Relaxed structures from a DFT study of the etch step (*Si)(*SiH)2Si• + CHF3(g) → (*Si)(*SiH)2SiF + CHF2(g) (the dangling bond taking F from CHF3) on Si(110), with one H on each top Si atom

They can include metastable forms, forms that only their symmetry keeps from distorting, and reference structures, such as a clean host or a free molecule. Many lattices were held, and may come from another functional. Learned potentials proposed many of the starting structures, and made any amorphous part.

A slab (1 C, 3 F, 24 H and 60 Si atoms, net moment 1 μB), relaxed in r2SCAN+rVV10 with the first 24 atoms held:
88
Lattice="11.531 0 0 0 10.8715 0 0 0 27.5" pbc="T T F"
H 0 0.874 6
H 3.844 0.874 6
H 7.687 0.874 6
H 1.922 3.203 6
H 5.766 3.203 6
H 9.609 3.203 6
H 0 6.309 6
H 3.844 6.309 6
H 7.687 6.309 6
H 1.922 8.639 6
H 5.766 8.639 6
H 9.609 8.639 6
Si 0 0 7.214
Si 3.844 0 7.214
Si 7.687 0 7.214
Si 1.922 4.077 7.214
Si 5.766 4.077 7.214
Si 9.609 4.077 7.214
Si 0 5.436 7.214
Si 3.844 5.436 7.214
Si 7.687 5.436 7.214
Si 1.922 9.513 7.214
Si 5.766 9.513 7.214
Si 9.609 9.513 7.214
Si 0 1.362 9.125
Si 3.844 1.36 9.124
Si 7.687 1.36 9.124
Si 1.923 2.718 9.126
Si 5.766 2.716 9.121
Si 9.609 2.718 9.126
Si 0 6.796 9.125
Si 3.844 6.795 9.128
Si 7.686 6.795 9.128
Si 1.922 8.152 9.126
Si 5.765 8.153 9.128
Si 9.609 8.153 9.126
Si 0 0.002 11.041
Si 1.922 4.08 11.043
Si 5.766 4.078 11.038
Si 9.609 4.08 11.043
Si 0 5.436 11.042
Si 3.845 5.436 11.048
Si 7.686 5.437 11.048
Si 1.921 9.515 11.04
Si 5.765 9.511 11.049
Si 9.61 9.515 11.04
Si 3.844 10.87 11.039
Si 7.687 10.87 11.039
Si 0 1.361 12.958
Si 3.841 1.358 12.954
Si 7.691 1.358 12.955
Si 1.922 2.718 12.958
Si 5.766 2.709 12.958
Si 9.61 2.718 12.958
Si 0 6.796 12.959
Si 3.843 6.8 12.966
Si 7.689 6.801 12.965
Si 1.919 8.156 12.958
Si 5.766 8.158 12.978
Si 9.613 8.157 12.958
Si 5.766 4.119 14.808
Si 7.693 0 14.867
Si 1.918 4.08 14.87
Si 9.612 4.081 14.869
Si 0 5.426 14.865
Si 3.84 5.421 14.877
Si 7.691 5.422 14.875
Si 1.921 9.523 14.865
Si 5.766 9.538 14.883
Si 9.61 9.524 14.866
Si 0.001 10.864 14.867
Si 3.838 10.87 14.866
H 0.003 0.865 16.081
H 3.816 0.886 16.066
H 7.713 0.887 16.068
H 1.913 3.208 16.084
H 9.615 3.208 16.083
H -0.001 6.296 16.081
H 3.852 6.289 16.093
H 7.679 6.289 16.092
H 1.921 8.651 16.08
H 5.766 8.676 16.105
H 9.61 8.652 16.081
F 4.619 2.728 18.035
F 6.791 2.779 18.032
F 5.749 0.873 18.124
C 5.72 2.149 18.532
H 5.72 2.201 19.623

A slab (1 C, 3 F, 24 H and 60 Si atoms, net moment 1 μB), relaxed in r2SCAN+rVV10 with the first 24 atoms held:
88
Lattice="11.531 0 0 0 10.8715 0 0 0 27.5" pbc="T T F"
H 0 0.874 6
H 3.844 0.874 6
H 7.687 0.874 6
H 1.922 3.203 6
H 5.766 3.203 6
H 9.609 3.203 6
H 0 6.309 6
H 3.844 6.309 6
H 7.687 6.309 6
H 1.922 8.639 6
H 5.766 8.639 6
H 9.609 8.639 6
Si 0 0 7.214
Si 3.844 0 7.214
Si 7.687 0 7.214
Si 1.922 4.077 7.214
Si 5.766 4.077 7.214
Si 9.609 4.077 7.214
Si 0 5.436 7.214
Si 3.844 5.436 7.214
Si 7.687 5.436 7.214
Si 1.922 9.513 7.214
Si 5.766 9.513 7.214
Si 9.609 9.513 7.214
Si 0 1.363 9.124
Si 3.845 1.361 9.125
Si 7.687 1.361 9.124
Si 1.923 2.719 9.127
Si 5.766 2.718 9.121
Si 9.609 2.719 9.127
Si 0 6.796 9.125
Si 3.844 6.794 9.129
Si 7.687 6.794 9.129
Si 1.922 8.153 9.127
Si 5.766 8.152 9.126
Si 9.609 8.153 9.126
Si 0 0.004 11.04
Si 3.845 0 11.042
Si 7.687 0 11.039
Si 1.922 4.08 11.043
Si 5.766 4.076 11.04
Si 9.61 4.08 11.044
Si 0 5.438 11.043
Si 7.686 5.436 11.05
Si 1.921 9.517 11.041
Si 5.766 9.511 11.045
Si 9.611 9.517 11.039
Si 3.846 5.436 11.05
Si 0 1.361 12.959
Si 3.844 1.364 12.956
Si 7.689 1.362 12.953
Si 1.921 2.72 12.96
Si 5.767 2.717 12.963
Si 9.611 2.72 12.961
Si 0 6.801 12.959
Si 3.839 6.796 12.969
Si 7.693 6.797 12.968
Si 5.766 8.148 12.965
Si 1.92 8.16 12.96
Si 9.612 8.16 12.957
Si 5.767 4.116 14.823
Si 1.917 4.084 14.872
Si 9.613 4.084 14.873
Si 0 5.43 14.866
Si 3.841 5.42 14.882
Si 7.691 5.422 14.881
Si 1.921 9.526 14.87
Si 5.767 9.531 14.861
Si 9.611 9.524 14.868
Si 0 10.867 14.87
Si 3.841 10.869 14.863
Si 7.693 10.869 14.861
H 3.843 0.872 16.078
H 7.695 0.878 16.068
H 11.529 0.869 16.083
H 1.905 3.209 16.083
H 9.623 3.212 16.086
H 0 6.301 16.08
H 3.847 6.292 16.095
H 7.684 6.293 16.094
H 1.93 8.66 16.088
H 5.767 8.668 16.085
H 9.605 8.653 16.082
H 5.676 10.833 17.757
F 5.799 1.952 17.972
C 5.932 0.724 18.497
F 7.199 0.578 18.909
F 5.129 0.634 19.564

A slab (1 C, 3 F, 24 H and 60 Si atoms, net moment 1 μB), relaxed in r2SCAN+rVV10 with the first 24 atoms held:
88
Lattice="11.531 0 0 0 10.8715 0 0 0 27.5" pbc="T T F"
H 0 0.874 6
H 3.844 0.874 6
H 7.687 0.874 6
H 1.922 3.203 6
H 5.766 3.203 6
H 9.609 3.203 6
H 0 6.309 6
H 3.844 6.309 6
H 7.687 6.309 6
H 1.922 8.639 6
H 5.766 8.639 6
H 9.609 8.639 6
Si 0 0 7.214
Si 3.844 0 7.214
Si 7.687 0 7.214
Si 1.922 4.077 7.214
Si 5.766 4.077 7.214
Si 9.609 4.077 7.214
Si 0 5.436 7.214
Si 3.844 5.436 7.214
Si 7.687 5.436 7.214
Si 1.922 9.513 7.214
Si 5.766 9.513 7.214
Si 9.609 9.513 7.214
Si 0 1.36 9.126
Si 3.843 1.359 9.126
Si 7.688 1.36 9.125
Si 1.922 2.718 9.127
Si 5.766 2.716 9.123
Si 9.609 2.718 9.127
Si 0 6.796 9.125
Si 3.843 6.797 9.125
Si 7.687 6.797 9.125
Si 1.921 8.154 9.126
Si 5.765 8.154 9.127
Si 9.61 8.153 9.126
Si 0 0 11.044
Si 3.843 -0.001 11.042
Si 1.922 4.079 11.043
Si 5.766 4.083 11.036
Si 9.61 4.079 11.043
Si 0.001 5.436 11.042
Si 3.844 5.438 11.042
Si 7.688 5.438 11.042
Si 1.922 9.512 11.043
Si 5.766 9.514 11.047
Si 9.61 9.512 11.043
Si 7.688 10.87 11.041
Si 5.766 2.715 12.949
Si 0 1.36 12.961
Si 3.842 1.359 12.958
Si 7.69 1.359 12.957
Si 1.922 2.719 12.96
Si 9.61 2.72 12.96
Si 0.001 6.793 12.961
Si 3.849 6.797 12.96
Si 7.683 6.797 12.961
Si 1.922 8.151 12.96
Si 5.766 8.163 12.974
Si 9.61 8.151 12.96
Si 5.766 4.093 14.85
Si 3.838 0.001 14.872
Si 7.695 0.001 14.871
Si 1.92 4.082 14.872
Si 9.611 4.082 14.872
Si 0 5.425 14.87
Si 3.838 5.429 14.873
Si 7.693 5.429 14.873
Si 1.924 9.522 14.866
Si 5.767 9.54 14.882
Si 9.609 9.521 14.865
Si 0.001 10.861 14.867
H 0 0.859 16.082
H 3.815 0.885 16.074
H 7.72 0.885 16.072
H 1.92 3.21 16.085
H 9.611 3.21 16.085
H 0 6.298 16.083
H 3.847 6.303 16.086
H 7.685 6.302 16.086
H 9.609 8.65 16.08
H 1.923 8.65 16.08
H 5.767 8.665 16.095
F 5.765 3.132 16.157
C 5.811 0.852 18.298
F 4.677 1.473 18.607
F 6.864 1.609 18.587
H 5.877 10.703 18.681

A slab (1 C, 3 F, 24 H and 60 Si atoms, net moment 1 μB), relaxed in r2SCAN+rVV10 with the first 24 atoms held:
88
Lattice="11.531 0 0 0 10.8715 0 0 0 27.5" pbc="T T F"
H 0 0.874 6
H 3.844 0.874 6
H 7.687 0.874 6
H 1.922 3.203 6
H 5.766 3.203 6
H 9.609 3.203 6
H 0 6.309 6
H 3.844 6.309 6
H 7.687 6.309 6
H 1.922 8.639 6
H 5.766 8.639 6
H 9.609 8.639 6
Si 0 0 7.214
Si 3.844 0 7.214
Si 7.687 0 7.214
Si 1.922 4.077 7.214
Si 5.766 4.077 7.214
Si 9.609 4.077 7.214
Si 0 5.436 7.214
Si 3.844 5.436 7.214
Si 7.687 5.436 7.214
Si 1.922 9.513 7.214
Si 5.766 9.513 7.214
Si 9.609 9.513 7.214
Si 0 1.36 9.126
Si 3.844 1.359 9.126
Si 7.688 1.359 9.125
Si 1.922 2.718 9.126
Si 5.766 2.716 9.123
Si 9.609 2.718 9.126
Si 0 6.795 9.125
Si 3.844 6.797 9.125
Si 7.687 6.797 9.125
Si 1.921 8.153 9.126
Si 5.766 8.154 9.127
Si 9.61 8.153 9.126
Si 0 -0.001 11.043
Si 1.922 4.079 11.043
Si 5.766 4.083 11.036
Si 9.61 4.079 11.043
Si 0 5.436 11.042
Si 3.844 5.438 11.042
Si 7.688 5.438 11.042
Si 1.922 9.512 11.043
Si 5.766 9.513 11.047
Si 9.61 9.512 11.042
Si 3.844 10.87 11.042
Si 7.688 10.87 11.041
Si 5.766 2.715 12.948
Si 0 1.36 12.96
Si 3.842 1.359 12.958
Si 7.69 1.359 12.957
Si 1.922 2.719 12.96
Si 9.61 2.719 12.959
Si 0.001 6.792 12.961
Si 3.848 6.797 12.96
Si 7.684 6.797 12.96
Si 1.922 8.151 12.96
Si 5.766 8.162 12.973
Si 9.611 8.151 12.959
Si 5.767 4.095 14.848
Si 3.839 0 14.872
Si 7.694 0.001 14.87
Si 1.92 4.082 14.872
Si 9.612 4.082 14.872
Si 0 5.425 14.869
Si 3.838 5.429 14.873
Si 7.694 5.429 14.872
Si 1.923 9.521 14.865
Si 5.767 9.539 14.88
Si 9.609 9.521 14.865
Si 0.001 10.861 14.866
H 0 0.86 16.081
H 3.819 0.883 16.075
H 7.715 0.883 16.073
H 1.92 3.21 16.085
H 9.61 3.21 16.085
H 0 6.298 16.082
H 3.846 6.301 16.087
H 7.686 6.302 16.086
H 1.921 8.65 16.08
H 5.768 8.666 16.095
H 9.61 8.65 16.079
F 5.769 3.134 16.155
C 5.794 0.939 18.301
F 4.695 1.634 18.576
F 6.886 1.638 18.593
H 5.793 10.798 18.708

A slab (1 C, 3 F, 24 H and 60 Si atoms, net moment 1 μB), relaxed in r2SCAN+rVV10 with the first 24 atoms held:
88
Lattice="11.531 0 0 0 10.8715 0 0 0 27.5" pbc="T T F"
H 0 0.874 6
H 3.844 0.874 6
H 7.687 0.874 6
H 1.922 3.203 6
H 5.766 3.203 6
H 9.609 3.203 6
H 0 6.309 6
H 3.844 6.309 6
H 7.687 6.309 6
H 1.922 8.639 6
H 5.766 8.639 6
H 9.609 8.639 6
Si 0 0 7.214
Si 3.844 0 7.214
Si 7.687 0 7.214
Si 1.922 4.077 7.214
Si 5.766 4.077 7.214
Si 9.609 4.077 7.214
Si 0 5.436 7.214
Si 3.844 5.436 7.214
Si 7.687 5.436 7.214
Si 1.922 9.513 7.214
Si 5.766 9.513 7.214
Si 9.609 9.513 7.214
Si 0.001 1.362 9.125
Si 3.844 1.361 9.123
Si 7.688 1.36 9.124
Si 1.923 2.719 9.127
Si 5.766 2.716 9.121
Si 9.609 2.719 9.127
Si 0 6.796 9.125
Si 3.844 6.795 9.127
Si 7.687 6.795 9.127
Si 1.922 8.153 9.126
Si 5.766 8.153 9.128
Si 9.61 8.153 9.126
Si 0.001 0.003 11.042
Si 3.844 -0.001 11.037
Si 1.922 4.08 11.044
Si 5.766 4.079 11.036
Si 9.61 4.08 11.043
Si 0 5.437 11.042
Si 3.845 5.437 11.048
Si 7.687 5.438 11.049
Si 1.921 9.515 11.04
Si 5.766 9.512 11.047
Si 9.611 9.515 11.041
Si 7.688 10.87 11.038
Si 0.001 1.361 12.962
Si 3.84 1.358 12.952
Si 7.693 1.358 12.954
Si 1.922 2.72 12.96
Si 5.767 2.707 12.952
Si 9.611 2.72 12.96
Si 0.001 6.796 12.959
Si 3.844 6.804 12.963
Si 7.689 6.804 12.964
Si 1.919 8.158 12.958
Si 5.766 8.164 12.978
Si 9.614 8.159 12.96
Si 5.767 4.132 14.792
Si 1.92 4.084 14.872
Si 9.614 4.084 14.871
Si 0.001 5.43 14.869
Si 3.838 5.428 14.876
Si 7.695 5.428 14.876
Si 1.92 9.52 14.868
Si 5.767 9.538 14.889
Si 9.615 9.523 14.871
Si 0.003 10.866 14.872
Si 3.835 10.868 14.861
Si 7.697 10.868 14.864
H 0.007 0.867 16.086
H 3.798 0.891 16.057
H 7.729 0.889 16.063
H 1.921 3.214 16.087
H 9.613 3.213 16.085
H 0.001 6.302 16.082
H 3.859 6.296 16.091
H 7.675 6.296 16.091
H 1.927 8.648 16.081
H 9.609 8.65 16.084
H 5.767 8.669 16.104
H 5.77 2.084 16.965
C 5.719 1.766 18.011
F 5.723 0.425 18.103
F 4.599 2.222 18.587
F 6.77 2.235 18.696

A slab (1 C, 3 F, 24 H and 60 Si atoms, net moment 1 μB), relaxed in r2SCAN+rVV10 with the first 24 atoms held:
88
Lattice="11.531 0 0 0 10.8715 0 0 0 27.5" pbc="T T F"
H 0 0.874 6
H 3.844 0.874 6
H 7.687 0.874 6
H 1.922 3.203 6
H 5.766 3.203 6
H 9.609 3.203 6
H 0 6.309 6
H 3.844 6.309 6
H 7.687 6.309 6
H 1.922 8.639 6
H 5.766 8.639 6
H 9.609 8.639 6
Si 0 0 7.214
Si 3.844 0 7.214
Si 7.687 0 7.214
Si 1.922 4.077 7.214
Si 5.766 4.077 7.214
Si 9.609 4.077 7.214
Si 0 5.436 7.214
Si 3.844 5.436 7.214
Si 7.687 5.436 7.214
Si 1.922 9.513 7.214
Si 5.766 9.513 7.214
Si 9.609 9.513 7.214
Si 0.001 1.36 9.126
Si 3.844 1.359 9.126
Si 7.688 1.359 9.125
Si 1.922 2.718 9.127
Si 5.766 2.715 9.122
Si 9.61 2.717 9.125
Si 0.001 6.795 9.125
Si 3.843 6.794 9.127
Si 7.687 6.795 9.127
Si 1.922 8.153 9.127
Si 5.765 8.152 9.126
Si 9.61 8.152 9.126
Si 0.001 0.001 11.043
Si 1.921 4.077 11.045
Si 5.765 4.077 11.037
Si 9.611 4.078 11.041
Si 0.001 5.437 11.043
Si 3.842 5.434 11.046
Si 7.688 5.434 11.046
Si 1.922 9.514 11.043
Si 5.765 9.51 11.045
Si 9.611 9.513 11.042
Si 3.844 10.87 11.042
Si 7.688 10.869 11.039
Si 0.002 1.358 12.963
Si 3.841 1.355 12.96
Si 7.692 1.356 12.956
Si 1.922 2.718 12.963
Si 5.766 2.707 12.955
Si 9.612 2.716 12.955
Si 0.002 6.798 12.96
Si 3.841 6.798 12.961
Si 7.691 6.799 12.96
Si 1.921 8.16 12.963
Si 5.765 8.152 12.967
Si 9.613 8.157 12.963
Si 5.764 4.125 14.8
Si 1.918 4.083 14.874
Si 9.617 4.085 14.861
Si 0.002 5.432 14.869
Si 3.837 5.426 14.877
Si 7.693 5.426 14.874
Si 1.922 9.524 14.876
Si 5.765 9.522 14.873
Si 9.613 9.522 14.875
Si 0 10.867 14.876
Si 3.844 10.865 14.872
Si 7.689 10.859 14.861
H 3.851 0.874 16.08
H 7.688 0.862 16.072
H 11.528 0.87 16.087
H 1.916 3.216 16.091
H 9.629 3.209 16.072
H 3.858 6.298 16.088
H 7.677 6.288 16.094
H 11.523 6.299 16.086
H 1.925 8.648 16.086
H 5.77 8.655 16.089
H 9.606 8.65 16.088
H 7.352 2.972 17.108
C 7.476 2.842 18.187
F 8.621 2.199 18.461
F 6.461 2.128 18.692
F 7.504 4.032 18.802

A slab (1 C, 3 F, 24 H and 60 Si atoms, net moment 1 μB), relaxed in r2SCAN+rVV10 with the first 24 atoms held:
88
Lattice="11.531 0 0 0 10.8715 0 0 0 27.5" pbc="T T F"
H 0 0.874 6
H 3.844 0.874 6
H 7.687 0.874 6
H 1.922 3.203 6
H 5.766 3.203 6
H 9.609 3.203 6
H 0 6.309 6
H 3.844 6.309 6
H 7.687 6.309 6
H 1.922 8.639 6
H 5.766 8.639 6
H 9.609 8.639 6
Si 0 0 7.214
Si 3.844 0 7.214
Si 7.687 0 7.214
Si 1.922 4.077 7.214
Si 5.766 4.077 7.214
Si 9.609 4.077 7.214
Si 0 5.436 7.214
Si 3.844 5.436 7.214
Si 7.687 5.436 7.214
Si 1.922 9.513 7.214
Si 5.766 9.513 7.214
Si 9.609 9.513 7.214
Si 0 1.361 9.125
Si 3.843 1.36 9.125
Si 7.688 1.36 9.125
Si 1.922 2.719 9.127
Si 5.766 2.716 9.12
Si 9.609 2.718 9.126
Si 0 6.795 9.125
Si 3.843 6.795 9.127
Si 7.687 6.795 9.127
Si 1.921 8.153 9.126
Si 5.765 8.153 9.126
Si 9.61 8.153 9.126
Si 0 0.003 11.042
Si 3.843 -0.001 11.041
Si 1.921 4.078 11.044
Si 5.765 4.078 11.035
Si 9.61 4.079 11.042
Si 0 5.437 11.044
Si 3.843 5.436 11.047
Si 7.687 5.435 11.045
Si 1.92 9.515 11.041
Si 5.765 9.512 11.045
Si 9.611 9.516 11.041
Si 7.687 10.87 11.041
Si 0.001 1.361 12.962
Si 3.841 1.357 12.959
Si 7.689 1.358 12.958
Si 1.922 2.72 12.962
Si 5.765 2.709 12.951
Si 9.609 2.718 12.958
Si 0 6.799 12.961
Si 3.84 6.799 12.963
Si 7.691 6.802 12.958
Si 1.919 8.161 12.961
Si 5.765 8.153 12.967
Si 9.612 8.161 12.96
Si 5.762 4.128 14.794
Si 1.918 4.085 14.874
Si 9.612 4.086 14.865
Si 0 5.432 14.87
Si 3.837 5.428 14.878
Si 7.69 5.428 14.871
Si 1.922 9.526 14.873
Si 5.764 9.522 14.874
Si 9.612 9.525 14.872
Si 0.001 10.867 14.872
Si 3.845 10.866 14.871
Si 7.687 10.862 14.866
H 0.001 0.87 16.085
H 3.851 0.877 16.078
H 7.684 0.867 16.079
H 1.917 3.215 16.088
H 9.615 3.211 16.078
H 3.857 6.298 16.091
H 7.676 6.292 16.09
H 11.525 6.302 16.085
H 1.922 8.65 16.084
H 5.767 8.652 16.089
H 9.611 8.651 16.083
H 7.315 2.943 17.199
C 7.182 3.251 18.241
F 6.276 4.237 18.325
F 8.335 3.697 18.755
F 6.755 2.223 18.986

A slab (1 C, 3 F, 24 H and 60 Si atoms, net moment 1 μB), relaxed in r2SCAN+rVV10 with the first 24 atoms held:
88
Lattice="11.531 0 0 0 10.8715 0 0 0 27.5" pbc="T T F"
H 0 0.874 6
H 3.844 0.874 6
H 7.687 0.874 6
H 1.922 3.203 6
H 5.766 3.203 6
H 9.609 3.203 6
H 0 6.309 6
H 3.844 6.309 6
H 7.687 6.309 6
H 1.922 8.639 6
H 5.766 8.639 6
H 9.609 8.639 6
Si 0 0 7.214
Si 3.844 0 7.214
Si 7.687 0 7.214
Si 1.922 4.077 7.214
Si 5.766 4.077 7.214
Si 9.609 4.077 7.214
Si 0 5.436 7.214
Si 3.844 5.436 7.214
Si 7.687 5.436 7.214
Si 1.922 9.513 7.214
Si 5.766 9.513 7.214
Si 9.609 9.513 7.214
Si 0 1.362 9.124
Si 3.845 1.36 9.125
Si 7.687 1.36 9.125
Si 1.923 2.718 9.127
Si 5.766 2.717 9.12
Si 9.609 2.718 9.126
Si 0 6.796 9.125
Si 3.844 6.794 9.128
Si 7.687 6.794 9.129
Si 1.922 8.152 9.126
Si 5.766 8.153 9.127
Si 9.609 8.152 9.126
Si 0 0.003 11.04
Si 7.687 -0.001 11.042
Si 1.922 4.079 11.044
Si 5.766 4.076 11.036
Si 9.609 4.08 11.042
Si 0 5.437 11.043
Si 3.845 5.435 11.049
Si 7.686 5.436 11.05
Si 1.921 9.516 11.039
Si 5.766 9.51 11.048
Si 9.611 9.516 11.04
Si 3.844 10.87 11.042
Si 0 1.362 12.959
Si 3.842 1.358 12.959
Si 7.69 1.359 12.958
Si 1.922 2.719 12.96
Si 5.766 2.71 12.954
Si 9.61 2.72 12.958
Si 0 6.8 12.958
Si 3.84 6.799 12.965
Si 7.692 6.797 12.968
Si 1.92 8.159 12.956
Si 5.767 8.152 12.972
Si 9.612 8.16 12.957
Si 5.764 4.124 14.798
Si 1.919 4.085 14.871
Si 9.614 4.081 14.87
Si 0 5.43 14.864
Si 3.839 5.425 14.876
Si 7.692 5.421 14.88
Si 1.921 9.524 14.866
Si 5.766 9.529 14.874
Si 9.609 9.526 14.867
Si 0 10.866 14.867
Si 3.842 10.867 14.869
Si 7.689 10.869 14.87
H 0.001 0.867 16.081
H 3.834 0.872 16.08
H 7.693 0.877 16.079
H 1.914 3.215 16.086
H 9.629 3.205 16.08
H 3.854 6.294 16.092
H 7.677 6.285 16.098
H 11.529 6.3 16.08
H 1.919 8.65 16.079
H 5.767 8.66 16.092
H 9.611 8.652 16.081
F 7.396 3.399 17.937
F 5.613 2.157 18.004
F 5.456 4.301 18.322
C 6.216 3.221 18.549
H 6.36 3.072 19.621
